Calculated properties

- O4RhRu in I4_1md: DFT-r2SCAN net magnetic moment 0.00 μB/atom
- Co2Y in P6_3/mmc: DFT-PBE net magnetic moment 0.67 μB/atom; vs observed: Co2Y (amorphous): saturation moment per atom 1.07 μB (approximate, moment per Co atom)
- AsO4V in I4_1md: r2SCAN+rVV10 net magnetic moment 0.00 μB/atom
- Gd2Pd3RhSn2 in Pn-3m: DFT-PBE net magnetic moment 0.00 μB/atom
- bismuth niobate in Cc: r2SCAN+U net magnetic moment 0.00 μB/atom
- FLi7N2 in R3m: DFT-HSE06 net magnetic moment 0.00 μB/atom
- AsKZn in P-6m2: DFT-PBE net magnetic moment 0.00 μB/atom
- LuRbSTe in R3m: r2SCAN+rVV10 net magnetic moment 0.00 μB/atom